DFT results

Formula  Space group  Method  Energy of formation [eV/atom]
LaNi2P2  I4/mmm  PET-OMat-S (machine-learned potential)  -1.0